Calculations on HfCuGa2 [Cmcm] with GGA-PBEsol (remark: without LO-TO splitting) yield a highest Γ-point phonon frequency of 258 cm^-1.
Calculations on Li1 Mg1 Pb1 Pt1 [F-43m, no. 216] with GGA-PBEsol (remark: without LO-TO splitting) yield a highest Γ-point phonon frequency of 310 cm^-1.
Calculations on Ge2 Pu1 [P6/mmm, no. 191] with DFT-LDA (remark: not the ground state; without LO-TO splitting) yield a highest Γ-point phonon frequency of 240 cm^-1.
Calculations on Hf6CN2 [P-31m] with GGA-PBEsol (remark: without LO-TO splitting) yield a highest Γ-point phonon frequency of 606 cm^-1.
Calculations on Cu2 Li1 Sc3 [P4/mmm, no. 123] with PET-OMAD-S (machine-learned potential) (remark: without LO-TO splitting) yield a highest Γ-point phonon frequency of 351 cm^-1.
Calculations on Al5 Cu3 Ir1 Ni1 [P4mm, no. 99] with r2SCAN meta-GGA (remark: without LO-TO splitting) yield a highest Γ-point phonon frequency of 391 cm^-1.
With GGA-PBEsol, we obtain for C4 Hf1 Si1 Ta2 [P3m1, no. 156] (remark: without LO-TO splitting) a highest Γ-point phonon frequency of 725 cm^-1.
With PET-MAD-S 1.6 (machine-learned potential), we obtain for As2 Br1 Ca4 I1 [R-3m, no. 166] (remark: without LO-TO splitting) a highest Γ-point phonon frequency of 240 cm^-1.
With GAM, we obtain for Bi1 Ge1 Li1 Te3 [P3m1, no. 156] (remark: without LO-TO splitting) a highest Γ-point phonon frequency of 199 cm^-1.
Calculations on Mo2 Nb1 Ta1 [Pmmm, no. 47] (under biaxial strain of -2% in the (010) plane) with r2SCAN meta-GGA (remark: without LO-TO splitting) yield a highest Γ-point phonon frequency of 266 cm^-1.
Calculations on Co2 Ni2 Pt5 Ru1 [P2/m, no. 10] with r2SCAN meta-GGA (remark: doubtful; without LO-TO splitting) yield a highest Γ-point phonon frequency of 239 cm^-1.
With PET-OMAD-S (machine-learned potential), we obtain for As2 B7 N2 P3 [R3m, no. 160] (remark: without LO-TO splitting) a highest Γ-point phonon frequency of 985 cm^-1.